Computed values

formula, space group, method, enthalpy of formation [eV/atom], expt.
orthorhombic Li-Ti-Al compound Li2Ti3Al5, Pmma, DFT-r2SCAN, -0.34, -
orthorhombic lithium vanadium arsenide Li9VAs4, Cmm2, DFT-PBE, -0.61, -
orthorhombic Sc-Mn-Be compound Sc2Mn3Be, Pmma, DFT-r2SCAN, -0.15, -
hexagonal Sm-Mg-Cu compound SmMgCu, P-62m, DFT-r2SCAN, -0.19, -
tetragonal cadmium manganite, I4_1/amd, r2SCAN+U+rVV10, -1.85, -
monoclinic barium lanthanum bismuth oxide Ba2LaBiO6, C2/m, r2SCANh, -2.59, -
Th2Mn3Os, P63/mmc, DFT-r2SCAN, -0.14, -
orthorhombic WNb2BC, Cmcm, DFT-r2SCAN, -0.55, -
monoclinic barium difluoride, P2_1/m, DFT-PBE, -3.82, "BaF2 (Fm-3m): formation enthalpy = -286.9 kcal/mol (single crystal, 298 K)"
AgCuAl2S4, I-4, r2SCANh, -0.97, -
cubic W-Os-Be compound W6OsBe, Pm-3, DFT-r2SCAN, 0.13, -
cubic potassium sodium osmium oxide K2NaOsO6, Fm-3m, DFT-PBE, -1.28, -